Q: What does G0W0@ωB97X-D3(BJ)//ωB97X-D3(BJ) give for gaseous AsCl2(OEt) (name: dichloro(ethoxy)arsine)?
A: The electron binding energy of occupied level 7, numbered downward from the highest with degenerate levels taken together is 12.9 eV, the electron binding energy of occupied level 8, numbered downward from the highest with degenerate levels taken together is 13.6 eV, the electron binding energy of occupied level 9, numbered downward from the highest with degenerate levels taken together is 14.2 eV, the electron binding energy of occupied level 10, numbered downward from the highest with degenerate levels taken together is 14.5 eV, the electron binding energy of occupied level 11, numbered downward from the highest with degenerate levels taken together is 15.0 eV and the electron binding energy of occupied level 12, numbered downward from the highest with degenerate levels taken together is 16.4 eV.